DFT results

cubic Y2O3 (Ia-3, No. 206), chlorine on the oxygen site, charge 0, spin 1/2, about C1 symmetry, nucleus: Y with 6 O at 2.24 to 2.38 Å, 3.65 Å from the atom with the most spin by r²SCAN on HSE06 geometries (remark: hardly checked against measurements for such a metal; the orbital term is left out, and may be large; the isotropic part lacks core polarization) → isotropic part of the ⁸⁹Y hyperfine tensor -12.9 MHz, ⁸⁹Y dipolar hyperfine coupling constant T (A∥ = A_iso + 2T) -2.62 MHz